DFT results

crystal  system  functional  remark  O 1s binding energy shift in the initial-state approximation, relative to the O mean in the pristine film [eV]  initial-state O 1s core-level binding energy shift relative to the same atom in the defect-free structure [eV]
amorphous InGaZnO₄ with a low mass density of 5.53 g cm⁻³  O atom (neighbours Ga at 1.85 Å (which has 3 O), Zn at 1.94 Å (4 O), In at 2.12 Å (6 O); 2.89 Å from the defect) at an O vacancy (charge 0; the missing O was bonded to 1 In, 1 Ga and 1 Zn; nearest metals Ga at 1.6 Å, In at 1.8 Å, Zn at 1.9 Å, Zn at 3.1 Å and Zn at 3.1 Å)  DFT (r2SCAN)  not checked against measurements; a learned potential made the glass; includes a lasting rearrangement of the glass; with the core hole its sign may differ  -0.36  -0.75